Calculated properties

amorphous InGaZnO4 of low density (5.24 g/cm³), O atom (bonded to 2 In and 1 Ga; 3.35 Å from the defect) at an O vacancy (charge 0; the missing O was bonded to 1 In, 1 Ga and 1 Zn; nearest metals Ga at 1.5 Å, Zn at 1.7 Å, In at 2.3 Å, Zn at 3.0 Å and Zn at 3.2 Å) | LAK on r²SCAN geometries (remark: such values missed their lab check; a learned potential made the glass; the structure isn't a minimum in HSE06) | ¹⁷O quadrupole coupling constant (C_Q) 2.93 MHz